Crystal & Case & Functional & Remark & Result \\
\hline
the reaction RuO3(OH)* → RuO3* + OH* on Ru(0001) & - & optB88-vdW//rev-vdW-DF2 & the same calculation in rev-vdW-DF2 missed its lab check & activation barrier from the adsorbed reactant 0.10 eV \\
low-density non-crystalline InGaZnO₄ (mass density 4.75 g/cm³) & In atom (bonded to 4 O and 1 H; to 5 O without the defect; 1.81 Å from the defect) at interstitial H (charge -1; as H on metal; nearest metals Zn at 1.7 Å, In at 1.8 Å, Zn at 2.9 Å, In at 3.2 Å and Ga at 3.3 Å) & LAK on r2SCAN geometries & such values missed their lab check, which had only other elements; a learned potential made the glass; usually not the lowest form at this charge & quadrupole coupling C_Q of ¹¹⁵In 233 MHz \\
amorphous HfO2 with 6.7 OH per nm² & reaction O-H* + HfCl4 → O-HfCl3* + HCl at a full inhibitor layer of butanethiol (bound by BuSH + OH* → C4H9S* + H2O; 3.3 per nm²), less one molecule per cell,, 1.19 nm² cell & r2SCAN+rVV10 & an unconfirmed saddle; one patch of a glass that a learned potential made & reacting H-Cl distance at the transition state 1.39 Å; reacting Hf-O distance at the transition state 1.91 Å; reacting O-H distance at the transition state 1.47 Å; reacting Hf-Cl distance at the transition state 3.20 Å \\
a free-standing (001) film of 6 cation layers cut from tetragonal (P42/nmc) Hf0.5Zr0.5O2 & indexed on a 3.6 × 3.6 × 5.2 Å cell, Hf and Zr in alternate planes, with 2 HCl taken up on each face per 26 Å² cell & r2SCAN+rVV10 & not checked against measurements; sensitive to the arrangement of H; the k-mesh can miss a band edge & ionisation energy (mean of both faces) 8.11 eV; electron affinity (mean of both faces) 4.30 eV; calculated band gap (counting any surface states) 3.81 eV \\
AlF₃ in the amorphous phase & reaction AlCl* + F* + HCl(g) → AlCl2* + HF(g) at a top Al atom (originally bonded to 5 F), 1.39 nm² cell & r2SCAN+rVV10 & not checked against measurements; one site of one small amorphous model & reaction energy of the ligand's uptake 0.49 eV \\
CF₂ adsorbate on the (0001) surface of α-quartz SiO₂ with a geminal silanol coverage of 9.7 per nm² & coverage 0.70 per nm², intact & r2SCAN+rVV10 & at best metastable, as a reacted form is lower in r2SCAN+rVV10 & deformation energy of the surface 0.21 eV; deformation energy of the adsorbate 0.01 eV; interaction energy of the deformed adsorbate and surface -0.58 eV; nonlocal dispersion term of the adsorption energy -0.11 eV; zero-point energy change on adsorption 0.06 eV; highest harmonic wavenumber of the adsorbate 1265 cm-1 \\
initially bare amorphous Al₂O₃ surface after substitution of 2 Cl for each of 5.4 O atoms per nm² & reaction O(surface) + Cl2(g) → 2 Cl(surface) + 1/2 O2(g), 1.11 nm² cell & HSE06//r2SCAN+rVV10 & not checked against measurements; a rebuilt layer, which a real surface needn't reach; one patch of a glass that a learned potential made & mean reaction energy (from zero up to this coverage) 0.07 eV \\
VO⁺ + NH₂⁻ channel in the electron-impact ion-pair dissociation of gas-phase VO(NH₂) & - & ωB97M-V//ωB97X-D3(BJ) & not checked against measurements & thermochemical threshold energy at 0 K 9.96 eV \\
a-Si₃N₄ slab terminated by NH₂ (4.3 nm⁻²) and NH (4.3 nm⁻²) & reaction N-H* + Hf(NMe2)4 → N-Hf(NMe2)3* + HNMe2 (Hf(NMe2)4 = tetrakis(dimethylamido)hafnium) at a full inhibitor layer of hexafluoroacetylacetone (enol) (bound by Hhfac + NH2* → C5HO2F6* + NH3; 1.7 per nm²), 1.16 nm² cell, gas at 10 Pa & transition-state theory on r2SCAN+rVV10 & not checked against measurements; its edge-sharing tetrahedra may be unusually reactive; one patch of a glass that a learned potential made; the slab has a lower form; with estimated vibrations & log10 of the net rate per site in s⁻¹, ignoring competing reactions (150 °C) -20.4; log10 of the net rate per site in s⁻¹, ignoring competing reactions (250 °C) -17.8; log10 of the net rate per site in s⁻¹, ignoring competing reactions (350 °C) -16.0 \\
CCN(a) → CN(a) + C(a), NiAl(110), Al/Ni termination & - & r2SCAN+rVV10//rev-vdW-DF2 & the same calculation in rev-vdW-DF2 missed its lab check & activation barrier from the adsorbed reactant 1.28 eV \\
cyclo[CH(O)CHCHCHCH] adsorbed on Mo(110) & - & RPBE//rev-vdW-DF2 & the same calculation in rev-vdW-DF2 missed its lab check & formation energy (against H2O(g), CH4(g) and H2(g)) 5.57 eV \\
loss of Br⁻ from FeBr₂(CO)₂ on gas-phase electron attachment to leave neutral FeBr(CO)₂ & - & B2GP-PLYP-D3(BJ)//ωB97X-D3(BJ) & not checked against measurements; a ground state's spin is unsure; spin-contaminated & thermochemical threshold energy at 0 K -0.49 eV \\